Crystal; Space group; Case; Theory; Remark; Magnetic moment [μB/atom]
Co₅GaAs; P4/mmm, #123; -; PBEsol; doubtful: it relaxed to a cell whose proportions differ from the given one's by over 8%; 0.7
HgFeC4N4S4; I-4; -; WC; -; 0.3
NiRu; Pm3̄m, #221; on the lattice of NiFe; PBEsol; -; 0.0